Simulation summary

Task: estimate the RPBE//rev-vdW-DF2 result for CoH(PF$_{3}$)$_{4}$(g) + 1/4 HCHO(g) → Co(s) + 4 PF$_{3}$(g) + 1/4 CH$_{4}$(g) + 1/4 H$_{2}$O(g) (remark: this method missed its lab check, putting depositions too far uphill).
Answer: electronic reaction energy 0.84 eV, reaction free energy with each gas at 1 bar (200 °C) -1.85 eV, reaction free energy with each gas at 1 bar (300 °C) -2.37 eV and reaction free energy with each gas at 1 bar (400 °C) -2.88 eV

Task: estimate the DFT-PBEsol result for N diffusion along the coincidence interface of Cu(111) with O-terminated α-quartz SiO2(0001) (matched at 4:1 surface cells, rotated by 0°, SiO2 strained by 2.8% and 2.8%) (remark: the same calculation in r2SCAN missed its lab check; an idealized interface; some host atoms leave their sites in the lowest form).
Answer: activation energy including any defect formation (along [-101]) 0.82 eV, activation energy including any defect formation (along [1-21]) 0.82 eV, activation energy in the easiest direction minus the bulk's -0.26 eV and activation energy in the easiest direction minus the bulk's, plus the segregation energy -0.95 eV

Q: What does r2SCAN+rVV10 give for an S atom (bonded to O) of intact adsorbed SOCl2 on clean TiN(100) surface (θ = 0.86 nm⁻²) (remark: partly dissociated, with a bond stretched by over 18%; at best metastable, as a reacted form is lower)?
A: The bond length S-O is 1.55 Å and the height above the adsorbate-free surface's top heavy atom is 2.8 Å.

Q: What does optB88-vdW//rev-vdW-DF2 give for N$_{2}$ on the Al-terminated (110) surface of D0₂₃ ZrAl$_{3}$ (remark: the same calculation in rev-vdW-DF2 missed its lab check)?
A: The adsorption energy (negative if bound) is -0.80 eV and the formation energy (against NH3(g) and H2(g)) is 0.75 eV.

Q: What does r2SCAN-D4/SMD//B3LYP-D4 give for the Hf–O scission reaction between HCl and a water-solvated hafnium silicate cluster (Hf(OSiH$_{3}$)$_{2}$(OH)-OSiH$_{3}$) (1 M pre-complexed etchant, +3 explicit H2O, new metal-ligand bond forms first) (remark: this method missed its lab check; the metal has fewer neighbors than in many solids, so may react far more easily than its film; the metal may hold too few waters; ωB97M-V's barriers on metals are below measured ones; forms with a further bridge, which can be much lower, were left out)?
A: The Gibbs energy barrier at 25 °C (largest rise from the reactants or any minimum reached first) is 71.3 kJ/mol and the log10 of the Eyring rate per bond in s⁻¹ (25 °C, 1 mol/L of preassociated etchant) is 0.3.

Q: What does PBEsol ΔSCF on r2SCAN geometries give for La on Zr's site next to P on Si's site in ZrSiO4 in I41/amd (charge 0, atom: O with 1 P at 1.53 Å, 1 Zr at 2.26 Å and 1 La at 2.51 Å, 1.5 Å from the defect) (remark: such values missed their lab check)?
A: The core-level O 1s binding-energy shift (relative to the perfect crystal) is 0.80 eV.

Task: estimate the r2SCAN on r2SCAN+rVV10 geometries result for intact adsorbed MoCl5 on α-cristobalite SiO$_{2}$(101) slab with single (Q3) silanols at a coverage of 4.9 nm⁻² (θ = 0.61 nm⁻²).
Answer: shift of the vacuum level by the adsorbate (relative to the adsorbate-free surface) 0.04 eV

Q: What does r2SCAN on HSE06 geometries give for a substitutional gold atom (AuC) in cubic diamond (C) (charge +1, spin 1, about C3v symmetry, nucleus: Au with 7 C at 1.90 to 2.52 Å, part of the defect and with the most spin) (remark: transition-metal guests' couplings missed their lab check; the orbital term is left out, and may be large)?
A: The isotropic ¹⁹⁷Au hyperfine coupling a is -75.2 MHz and the axial ¹⁹⁷Au hyperfine coupling b (A∥ = a + 2b) is -20.6 MHz.

Q: What does DFT-PBEsol give for rhodium atoms randomly occupying cobalt lattice sites in CoSi$_{2}$ in Fm-3m, cubic (2.9 defects per 100 lattice sites, i.e. 9% of the Co sublattice)?
A: The shortest distance from Rh to the nearest Rh is 3.74 Å, the shortest distance from Rh to the nearest Co is 3.75 Å, the shortest distance from Rh to the nearest Si is 2.40 Å, the shortest distance from Co to the nearest Co is 3.71 Å, the shortest distance from Co to the nearest Si is 2.27 Å and the shortest distance from Si to the nearest Si is 2.51 Å.

Q: What does rev-vdW-DF2 give for Al(C$_{2}$H$_{5}$)I* on Al/Cu-terminated η2-CuAl(001), Miller indices in the b < c < a setting?
A: The shortest bond from adsorbate Al to surface Cu is 2.48 Å, the shortest bond from adsorbate Al to surface Al is 2.74 Å, the shortest bond from adsorbate I to surface Al is 2.74 Å, the Al-C bond length within the adsorbate is 1.99 Å, the C-H bond length within the adsorbate is 1.10 Å and the C-C bond length within the adsorbate is 1.53 Å.

Q: What does DFT-r2SCAN give for an O atom (bonded to 3 In; 3.98 Å from the defect) at interstitial H (charge -1; as a hydroxyl; nearest metals Zn at 2.4 Å, In at 2.5 Å, Zn at 2.7 Å, In at 2.8 Å and In at 3.0 Å) in amorphous In-Ga-Zn-O (In:Ga:Zn = 4:1:1) (remark: not checked against measurements; a learned potential made the glass; it may ionize in a larger cell; metals trap two of the electrons, and in HSE06 such forms are almost never as stable as charge +1; without the cell's charged background, about 0.2 eV higher per unit of positive charge; with the core hole its sign may differ)?
A: The initial-state O 1s binding-energy shift (relative to its element's mean in the defect-free film) is -0.20 eV and the initial-state O 1s binding-energy shift (relative to the same atom without the defect) is 0.06 eV.

Task: estimate the r2SCAN+rVV10 result for the reaction O-Zr(C5H5)(NMe2)2* + H2O → O-Zr(C5H5)(NMe2)(OH)* + HNMe2 (co-reactant's ligand exchange; following O-H* + ZrCp(NMe2)3 → O-Zr(C5H5)(NMe2)2* + HNMe2; the grafted Zr is bonded to one O of the surface; one surface proton has also moved) on amorphous Ta$_{2}$O$_{5}$ with an areal OH density of 4.7 groups/nm² (in-plane supercell area 1.27 nm²) (remark: one patch of a glass that a learned potential made; other bonds change too; the starting surface has a lower form).
Answer: zero-point correction to the reaction energy (from the separated reactants to the separated products) 0.10 eV

Task: estimate the HSE06 on r2SCAN geometries result for a Zn atom (bonded to 4 O; 3.12 Å from the defect) at interstitial H (charge +1; as a hydroxyl; nearest metals Zn at 2.3 Å, Ga at 2.6 Å, Ga at 2.7 Å, In at 2.9 Å and Zn at 2.9 Å) in amorphous In-Ga-Zn-O (In:Ga:Zn = 1:1:4) (remark: such values missed their lab check; a learned potential made the glass).
Answer: quadrupole coupling C_Q of ⁶⁷Zn -18.0 MHz

Task: estimate the DFT-r2SCAN result for hafnium-site yttrium adjacent to an interstitial hydrogen atom ($\mathrm{Y_{Hf}}$–$\mathrm{H_{i}}$) in HfO$_{2}$ in Pca2$_{1}$, orthorhombic (lowest-energy structure taken separately for each charge) (remark: not checked against measurements).
Answer: transition level above valence band (0/-2) 3.24 eV, pressure coefficient of the transition level's height above the valence band (0/-2) 6 meV/GPa and pressure coefficient of the transition level's depth below the conduction band (0/-2) 5 meV/GPa

Task: estimate the PBEsol on r2SCAN geometries result for vacancy-mediated migration of niobium in ScAl in Pm-3m, cubic (substituting for Al, as a complex with a vacant Al site) (remark: the same calculation in r2SCAN missed its lab check; the whole cell distorts, so it may depend on the cell's size; an upper bound).
Answer: activation energy of diffusion at a fixed vacancy concentration 2.90 eV

Task: estimate the harmonic transition-state theory on optB88-vdW//rev-vdW-DF2 result for the reaction Si2H6* → 2 SiH3* on Ni-terminated δ-Ni2Si(100) (axes b < a < c) precovered with 13.4 Si per nm² (slab cell with a surface area of 1.05 nm²) (remark: the same calculation in rev-vdW-DF2 missed its lab check on clean surfaces' barriers).
Answer: log10 of the forward rate constant in s⁻¹ (200 °C) -1.6, log10 of the forward rate constant in s⁻¹ (300 °C) 0.8, log10 of the forward rate constant in s⁻¹ (400 °C) 2.5 and log10 of the reaction probability per collision from the gas (300 °C) -10.0

Q: What does DFT-r2SCAN give for chlorine-doped α-Ga$_{2}$O$_{3}$ (R-3c), 4.17% O-site substitution, 2.6×10²¹ cm⁻³ (periodic neutral impurities, r2SCAN lattice of the undoped host, spin-orbit coupling neglected) (remark: not checked against measurements)?
A: The dopant scattering potential for electrons (rms matrix element times cell volume, between states 0.86 Å⁻¹ apart and 1.91 eV from the band edge) is 3 eV Å³.

Task: estimate the CCSD(T)//ωB97X-D3(BJ) result for the gas-phase ion-pair formation e⁻ + OsCp2 → OsCp⁺ + Cp⁻ + e⁻ (remark: not checked against measurements).
Answer: thermochemical threshold energy at 0 K 11.09 eV

Task: estimate the DFT-r2SCAN result for vacancy-mediated migration of palladium in IrSi in Pnma, orthorhombic (Si sublattice, paired with V_Si, lattice parameters b < a < c, rich limits at the elemental references or the onset of spontaneous vacancy formation, other compounds not considered) (remark: this method missed its lab check; an upper bound; diffusion in real samples may be far faster).
Answer: activation energy of diffusion with equilibrium vacancies (Ir-rich) 2.36 eV and activation energy of diffusion with equilibrium vacancies (Si-rich) 3.83 eV

Q: What does DFT-r2SCAN give for an O atom (bonded to 4 In; 3.68 Å from the defect) at an O vacancy (charge 0; the missing O was bonded to 4 In; nearest metals In at 1.8 Å, In at 2.0 Å, In at 2.4 Å, In at 2.7 Å and In at 3.9 Å) in amorphous In-Ga-Zn-O (In:Ga:Zn = 10:1:1) (remark: not checked against measurements; a learned potential made the glass; with the core hole its sign may differ)?
A: The initial-state O 1s binding-energy shift (relative to its element's mean in the defect-free film) is -0.56 eV and the initial-state O 1s binding-energy shift (relative to the same atom without the defect) is -0.03 eV.

Task: estimate the HISS result for an N dangling bond (backed by two Si) with added OH near the interface of Si4O5N2 on Si(001) (4.5 Å into the a-Si$_{4}$O$_{5}$N$_{2}$ from interface 2) (remark: one site in one model; the site was built around H, so may be tight; a lower structure may be missing; not checked against measurements).
Answer: binding energy (positive if bound) relative to a free OH radical (charge 0 before and after) 2.76 eV, binding energy (positive if bound) relative to a free OH radical (Fermi level at the VBM of Si) 2.71 eV, binding energy (positive if bound) relative to a free OH radical (Fermi level at mid-gap of Si) 2.00 eV and binding energy (positive if bound) relative to a free OH radical (Fermi level at the CBM of Si) 1.30 eV

Q: What does DFT-HSE06 give for oxygen-site hydrogen (HO) in α-quartz GeO$_{2}$ (remark: a charge may not be stable; the host's gap may be too narrow; this method missed its lab check)?
A: The transition level below conduction band (+1/0) is 1.10 eV and the transition level below conduction band (0/-1) is 0.94 eV.

Q: What does rev-vdW-DF2 give for the band of the torsion of OH bonded to Si (2 modes per cell) at the reacting site before the step O-H* + SiMe3(NMe2) → O-SiMe3* + HNMe2 on Si(111), with one OH on each top Si atom (1.2 nm² cell) (remark: an idealized termination; less sure, as it couples to atoms that were held)?
A: The harmonic wavenumber (intensity-weighted mean) is 331 cm-1.

Q: What does HSE06 on r2SCAN geometries give for a Ga atom (bonded to 4 O; to 5 O without the defect; 3.47 Å from the defect) at an O vacancy holding one H (charge -1; as H on metal; the missing O was bonded to 3 In and 1 Zn; nearest metals In at 2.1 Å, In at 2.1 Å, In at 2.4 Å, Zn at 2.4 Å and Zn at 3.0 Å) in InGaZnO$_{4}$ with an amorphous structure (remark: such values missed their lab check; a learned potential made the glass; it may ionize in a larger cell; metals trap two of the electrons, and in HSE06 such forms are almost never as stable as charge +1)?
A: The quadrupole coupling C_Q of ⁷¹Ga is -25.3 MHz.

Task: estimate the result of a mean-field microkinetic model on rev-vdW-DF2 (worse than guessing on published processes) for thermal ALD of Cu on Cu(111) from [Cu(Me-amd)]2, then CH3CH2I, then H2 (doses: 10 Pa for 2 s then 100 Pa for 10 s then 100 Pa for 10 s, with 5 s purges, Me-amd: N,N'-dimethylacetamidinate) (remark: this model missed its lab check; the precursor already loosens a ligand as it lands; the model has no sink for the precursor's carbon, so any that stays limits growth; unlimited, CVD-like growth from an endless supply of gas, with solid C favoured).
Answer: net Cu growth per cycle (400 °C) 240000 atoms/nm²

Task: estimate the ωB97M-V/C-PCM//B3LYP-D4 result for the aqueous oxidation of the Ge-Ge bond of Ge(GeH3)(SiH3)(OH)-GeH3 (a cluster model of SiGe) by H2O2 (3 further explicit waters, etchant at 1 mol/L, one-step oxidation) (remark: this method missed its lab check).
Answer: Gibbs energy of the reactant complex relative to the separated reactants (25 °C) 27.6 kJ/mol, Gibbs energy of the transition state relative to the separated reactants (2 Ge-O bonds form, Ge-Ge breaks and O-O breaks, 25 °C) 153.5 kJ/mol and Gibbs energy of the product complex relative to the separated reactants (25 °C) -338.0 kJ/mol

Q: What does r2SCAN+rVV10 give for the band of the antisymmetric Si-C stretch of CH3 bonded to Si (mixed with the rock of CH3 bonded to Si; 2 modes per cell) at the reacting site after the step Si-H* + SiMe3(NMe2) → Si-SiMe3* + HNMe2 on H/Si$_{0.5}$Ge$_{0.5}$(100)-(2×1) with two H per dimer (one on each atom) (1.2 nm² per periodic cell) (remark: not checked against measurements; one random arrangement of the alloy; the product may have lower forms)?
A: The infrared intensity (per cell, field normal to the surface) is 0.4 km/mol.

Task: estimate the DFT-HSE06 result for an In dangling bond (backed by two P and one O) with added H near the interface of HfO2 on In-terminated InP(001) (1.0 Å into the InP from interface 2, the lower cation-terminated (001) face of InP against HfO2) (remark: one site in one model; shallow levels aren't counted; a lower structure may be missing; a form with H as a separate proton is probably lower).
Answer: stable charge across the gap of InP 0.00 e

Task: estimate the rev-vdW-DF2 result for Mo/N-terminated β-Mo$_{2}$N(001) with adsorbed Mo(NH$_{3}$)P(PF$_{3}$) (remark: some starts fell apart, so it may be short-lived).
Answer: net Bader charge on the adsorbate -0.78 e, work function change on adsorption (one adsorbate per 1.08 nm²) -0.54 eV and highest harmonic wavenumber of the adsorbate 3455 cm-1

Q: What does PBEsol on r2SCAN geometries give for nickel-site silver (AgNi) in Ni$_{2}$Al$_{3}$ in P-3m1, trigonal (remark: not checked against measurements)?
A: The solution energy (against bulk Ag and bulk Ni) is 1.60 eV.

Task: estimate the RPBE on r2SCAN geometries result for bismuth in place of an titanium atom in amorphous Ti$_{42}$Si$_{8}$N$_{50}$ (averaged over sites) (remark: not checked against measurements; a learned potential made the glass; some hops differ from the host atom's; some hops don't start from their lowest state; only 2 sites gave a value; sites were chosen for an easy hop of the host's atom).
Answer: binding energy to a neighbouring Ti vacancy (positive if they attract) 0.51 eV and activation energy of the vacancy hop relative to Ti's own (barrier difference less binding) -1.14 eV

Task: estimate the ωB97M-V/SMD//B3LYP-D4 result for cleavage of the Ti–O bond of TiF$_{3}$–OSi(OH)$_{3}$, a molecular model of titanium silicate, by HF together with H$_{3}$O⁺ in water (1 M pre-complexed etchant, +3 explicit H2O, new metal-ligand bond forms first) (remark: this method missed its lab check; includes the metal's uptake of water; the metal may hold too few waters; forms with a further bridge, which can be much lower, were left out).
Answer: electronic energy of the product complex relative to the separated reactants -120.8 kJ/mol